## ordered Sn0.75Ge0.25Te0.5S0.5Se, atomically thin sheet
PET-OMat-S (machine-learned potential) results
remark: doubtful: the cell and its end members may not have kept one structure
mixing enthalpy ΔH_mix with respect to Sn3GeS4Se4 and Sn3GeTe4Se4 in the same 2D structure: 3.915 meV/atom